Simulation summary

Within r2SCAN+rVV10, monoclinic Ga2TeSeS (Cc) (calculated at 600 K) is found to have a frequency ω at which the normalized cumulative κL of 100 nm grains reaches 50% of 41 cm⁻¹ and a frequency ω at which the normalized cumulative κL of 100 nm grains reaches 90% of 80 cm⁻¹.
Na2Ca3Si3O10 (C2/c) (at 600 K) was studied in r2SCAN, where its frequency ω at which the normalized cumulative κL of 100 nm grains reaches 50% equals 74 cm⁻¹ and its frequency ω at which the normalized cumulative κL of 100 nm grains reaches 90% equals 282 cm⁻¹.
monoclinic ScYO2Se (P21/m) (calculated at 300 K) was studied in r2SCAN, where its frequency ω at which the normalized cumulative κL of 100 nm grains reaches 50% equals 93 cm⁻¹ and its frequency ω at which the normalized cumulative κL of 100 nm grains reaches 90% equals 355 cm⁻¹.
Within r2SCAN, Dy(SeO3)Cl (Pnma) (at 300 K) is found to have a frequency ω at which the normalized cumulative κL of 100 nm grains reaches 50% of 47 cm⁻¹ and a frequency ω at which the normalized cumulative κL of 100 nm grains reaches 90% of 172 cm⁻¹.
rhombohedral VFeF6 (R-3) (calculated at 600 K) was studied in r2SCAN+U, where its frequency ω at which the normalized cumulative κL of 100 nm grains reaches 50% equals 89 cm⁻¹ and its frequency ω at which the normalized cumulative κL of 100 nm grains reaches 90% equals 323 cm⁻¹.
rhombohedral Sr6CaHfB6O18 (R-3) (calculated at 300 K) was studied in r2SCAN, where its frequency ω at which the normalized cumulative κL of 100 nm grains reaches 50% equals 50 cm⁻¹ and its frequency ω at which the normalized cumulative κL of 100 nm grains reaches 90% equals 226 cm⁻¹.
Within r2SCAN+rVV10, monoclinic Mg2Ba3As4 (C2/m) (calculated at 600 K) is found to have a frequency ω at which the normalized cumulative κL of 100 nm grains reaches 50% of 50 cm⁻¹ and a frequency ω at which the normalized cumulative κL of 100 nm grains reaches 90% of 106 cm⁻¹.
Within r2SCAN, hexagonal PbRbIO6 (P6322) (calculated at 300 K) is found to have a frequency ω at which the normalized cumulative κL of 100 nm grains reaches 50% of 47 cm⁻¹ and a frequency ω at which the normalized cumulative κL of 100 nm grains reaches 90% of 166 cm⁻¹.
Within r2SCAN, cubic Na2MoO6Se (P213) (calculated at 300 K) is found to have a frequency ω at which the normalized cumulative κL of 100 nm grains reaches 50% of 41 cm⁻¹ and a frequency ω at which the normalized cumulative κL of 100 nm grains reaches 90% of 114 cm⁻¹.
Within r2SCAN, tetragonal UCuBa2O6 (I4/m) (calculated at 300 K) is found to have a frequency ω at which the normalized cumulative κL of 100 nm grains reaches 50% of 103 cm⁻¹ and a frequency ω at which the normalized cumulative κL of 100 nm grains reaches 90% of 475 cm⁻¹.
Within r2SCAN, rhombohedral RuBa3NaO6 (R-3c) (calculated at 300 K) is found to have a frequency ω at which the normalized cumulative κL of 100 nm grains reaches 50% of 61 cm⁻¹ and a frequency ω at which the normalized cumulative κL of 100 nm grains reaches 90% of 167 cm⁻¹.
orthorhombic Zn2BaO3 (Immm) (calculated at 300 K) was studied in r2SCAN, where its frequency ω at which the normalized cumulative κL of 100 nm grains reaches 50% equals 83 cm⁻¹ and its frequency ω at which the normalized cumulative κL of 100 nm grains reaches 90% equals 308 cm⁻¹.
orthorhombic ScCuBaS3 (Cmcm) (calculated at 600 K) was studied in r2SCAN, where its frequency ω at which the normalized cumulative κL of 100 nm grains reaches 50% equals 70 cm⁻¹ and its frequency ω at which the normalized cumulative κL of 100 nm grains reaches 90% equals 192 cm⁻¹.
Within r2SCAN, Cu3NbSe3S (R3m) (at 300 K) is found to have a frequency ω at which the normalized cumulative κL of 100 nm grains reaches 50% of 49 cm⁻¹ and a frequency ω at which the normalized cumulative κL of 100 nm grains reaches 90% of 74 cm⁻¹.
MnScInS4 (Imma) (at 600 K) was studied in r2SCAN, where its frequency ω at which the normalized cumulative κL of 100 nm grains reaches 50% equals 50 cm⁻¹ and its frequency ω at which the normalized cumulative κL of 100 nm grains reaches 90% equals 146 cm⁻¹.
trigonal Zn4CdTe5 (P3m1) (calculated at 300 K) was studied in r2SCAN+rVV10, where its frequency ω at which the normalized cumulative κL of 100 nm grains reaches 50% equals 49 cm⁻¹ and its frequency ω at which the normalized cumulative κL of 100 nm grains reaches 90% equals 96 cm⁻¹.